Computed values

r2SCAN+rVV10 predicts that the Ba-Pt-Bi compound Ba2PtBi3 (Fmmm) has an electrons per atom (filled shells, Ba 5p) of 6.0, a band centre from the Fermi level (filled shells, Ba 5p) of -13.87 eV, an electrons per atom (filled shells, Pt 5d) of 9.3, a band centre from the Fermi level (filled shells, Pt 5d) of -2.72 eV, an electrons per atom (filled shells, Bi 6s) of 1.8 and a band centre from the Fermi level (filled shells, Bi 6s) of -10.82 eV.